Calculated properties

Compound	Symmetry	System	Method	Remark	Result
TiMo5	P4/mmm	-	HSE06	doubtful: it includes the strain energy of another functional's geometry	E_form -0.08 eV per atom
RuAg4	R-3m, #166	cell parameters taken from RuPt4	r2SCAN+rVV10	-	electronic DOS in a window of about ±0.2 eV centered on the Fermi energy 0.469 states/eV per atom; spin polarisation near the Fermi level -31.00 %
Ti2WIn	P4/mmm, #123	+1% [110] uniaxial strain	MS2	-	electronic DOS in a window of about ±0.2 eV centered on the Fermi energy 0.605 states/eV per atom; ⟨vF⟩ 3.558 10⁵ m/s
LiTiRuAs	F-43m, #216	-	PET-OMat-S+D3(BJ) (machine-learned potential)	-	lowest optical-branch frequency at the BZ center (negative for an imaginary mode) 206.7 1/cm
NbMo3S4Se2Te2	P3m1, #156	-	LDA	-	calculated E_gap 0.00 eV
Sr3Ga2O6	I4/mmm, #139	-	PBEsol	-	second-order elastic constant C13 64.42 GPa; second-order elastic constant C33 215.7 GPa; second-order elastic constant C44 58.57 GPa; Poisson's ratio (Hill) 0.299
Ti6AgGa	P-6m2, #187	-	PBEsol	-	E_form -0.13 eV per atom
Ta4GaC2P	P-6m2	-	MS-B86bl	-	E_form -0.63 eV per atom
TlTaF6	R-3m, #166	-	PBEsol	doubtful: two programs disagree under PBEsol	elastic-constant Debye temperature TD 131.9 K
ZrRuCoGa	F-43m, #216	-	PBEsol	-	bulk modulus K 200 GPa
Rb2TlI3	Immm, #71	-1.5% (001) biaxial strain	LDA	-	strain energy per atom 1.666 meV/atom; mean biaxial stress (tension positive) -0.436 GPa
Pd2B	Pnnm, #58	-	HSE06	-	electronic DOS in a window of about ±0.4 eV centered on the Fermi energy 0.210 states/eV per atom
Ca4TeSI2	P2/m, #10	-	LDA	-	E_form -1.71 eV per atom
V7Re	I4/mmm, #139	-	PBEsol	-	lowest optical-branch frequency at the BZ center (negative for an imaginary mode) 146.3 1/cm
ordered YRh2Al0.5Ga1.5	Amm2, #38	-	PBEsol	-	average volume per atom 17.3 Å3/atom
CuAlSnSe4	I-4	+2% biaxial strain in the (001) plane	PET-OMAD-S (machine-learned potential)	without LO-TO splitting	maximum zone-center phonon frequency (no LO-TO splitting) 334 1/cm
ordered GaP0.2Sb0.8	R3m, #160	cell parameters taken from In5PSb4	PBEsol	without LO-TO splitting	maximum zone-center phonon frequency (no LO-TO splitting) 270 1/cm
ordered Hg0.5Cd0.5Se0.5Te0.25S0.25	P1, #1	-	mBEEF	-	E_form -0.42 eV per atom
Ba2TiSnS6	Fm-3m, #225	-	v2-sregTM	-	electronic DOS in a window of about ±0.2 eV centered on the Fermi energy 0.183 states/eV per atom
Y2ScInN4	Cmmm	-3% uniaxial strain along [010], other dimensions held	r²SCAN	without LO-TO splitting	maximum zone-center phonon frequency (no LO-TO splitting) 665 1/cm
In2B2N2SbAs	Cm, #8	-	r2SCAN+SOC	-	E_form -0.02 eV per atom
Al3BN2P2	P-4m2	+2.4% biaxial strain in the (001) plane, other dimensions held	TPSS	-	calculated E_gap 0.63 eV
Ca4AsP11	P1	+2% biaxial strain in the (100) plane	r²SCAN	-	strain energy per atom 4.029 meV/atom; mean biaxial stress (tension positive) 1.365 GPa
ZrTiCl5F	I4mm, #107	-	PBEsol	not the ground state	net magnetization 0.23 Bohr magnetons per atom
AgGa2SbTe2	I-4m2, #119	-	SevenNet-0 (machine-learned potential)	without LO-TO splitting	maximum zone-center phonon frequency (no LO-TO splitting) 189 1/cm
PbCd3Se2Te2	Cm, #8	-	rev-vdW-DF2	-	average volume per atom 33.9 Å3/atom
BaGaH5	F-43m, #216	-	PBEsol	-	lowest optical-branch frequency at the BZ center (negative for an imaginary mode) 124.2 1/cm
Al2CO	I-42d, #122	-2% [100] uniaxial strain	PET-OMAD-S (machine-learned potential)	-	average volume per atom 11.2 Å3/atom
GeTiO4	C222_1, #20	-	rigid-ion Morse (force field)	doubtful	average volume per atom 22.0 Å3/atom
Cu5Sn	C2, #5	-	r²SCAN	-	lowest optical-branch frequency at the BZ center (negative for an imaginary mode) 78.53 1/cm
Ta3MoSi2	Cmmm, #65	-	PET-OMAD-S (machine-learned potential)	-	arithmetic mean of the Voigt and Reuss shear moduli 51.48 GPa; Hill-averaged Young's modulus 142.6 GPa; Poisson's ratio (Hill) 0.385; longitudinal wave speed cL in a polycrystal 4.729 km/s; shear sound speed (polycrystalline) 2.044 km/s; elastic-constant Debye temperature TD 275.1 K
HfCrN	P4/nmm	-	PET-OMat-S (machine-learned potential)	-	lowest optical-branch frequency at the BZ center (negative for an imaginary mode) 105.8 1/cm